formula  space group  system  theory  remark  result
LiNbO3-type ZnTiO3  R3c, No. 161  Ti-site Ir, 1/8 substitution  PBEsol  doubtful: differences from other cells or methods may come from unequal k-meshes, smearings or other settings  largest on-site spin moment 0.484 Bohr magnetons
Hf2Zn3In  Fmmm  neutral Hf-on-In antisite, 36-atom cell, from the pure elements  r2SCAN  -  defect formation enthalpy ΔHf 1.46 eV
orthorhombic BaAg2SiSe2Te2  Fmm2, No. 42  -  HSE06  -  lattice constant a 10.17 angstrom; lattice parameter b 10.71 angstrom; cell length c 8.666 angstrom; crystal density 5.593 g/cm³; average nearest-neighbour interatomic distance 2.608 angstrom; shortest interatomic distance 2.265 angstrom
tetragonal LaNiSiN  P4/nmm, No. 129  neutral antisite Si on the Ni sublattice, relative to the pure elements, supercell of 32 atoms  vdW-DF2  doubtful: it includes the strain energy of another functional's geometry  defect formation enthalpy ΔHf 1.26 eV
pyrite-type RuSe2(001) surface  -  film 6.0 angstroms in thickness  AM05  -  E_vac − E_CBM 4.13 eV
Y2NiZn  P4/mmm  (110) surface, 12.1 Å film  HISS  -  calculated band-gap energy 0.00 eV
tetragonal MgTi2Nb  P4/mmm, No. 123  -  HSE06  -  calculated band-gap energy 0.00 eV
hexagonal Ti4GaSn(11-20) surface  P-6m2, No. 187  film 6.9 angstroms in thickness  rev-vdW-DF2  -  density of states within about 0.2 eV of the Fermi energy 1.254 states/eV per atom
orthorhombic MgSn2O3  Pmm2, No. 25  two-dimensional crystal, 1L  rVV10  -  energy of cleavage 0.37 J m⁻²
rhombohedral La4Zn3Ga(11-20) surface  R-3m, No. 166  film 13.1 angstroms in thickness  r2SCAN  doubtful: the cell's symmetry or starting geometry may have kept it from a lower structure  slab thickness d between the centres of the outermost atoms 10.57 angstrom
tetragonal Cu2InAlTe4(100) surface  I-4, No. 82  film 15.2 angstroms in thickness  PBEsol  -  calculated smallest valence-to-conduction band gap at the same k-point 0.922 eV
orthorhombic CrMnSb2O8(010) surface  Cmmm, No. 65  film 9.9 angstroms in thickness  HSE12s  not the ground state  net spin moment 0.58 Bohr magnetons per atom
orthorhombic Fe7NiB4  Amm2, No. 38  neutral Fe monovacancy (site 2 of 5), relative to the pure elements, supercell of 36 atoms  MS-B86bl  doubtful: it includes the strain energy of another functional's geometry  defect formation enthalpy ΔHf 2.18 eV
rhombohedral MgZn6Se5Te2  R3m, No. 160  neutral Te monovacancy (next to 4 Zn), relative to the pure elements, supercell of 42 atoms  r2SCAN  -  defect formation enthalpy ΔHf 3.06 eV
Co3Ni  I4/mmm  (100) surface, 5.2 Å film  r2SCAN  -  calculated band-gap energy 0.00 eV
tetragonal Au3Cu  I4/mmm, No. 139  -  HSE12s  doubtful  density of states within about 0.2 eV of the Fermi energy 0.201 states/eV per atom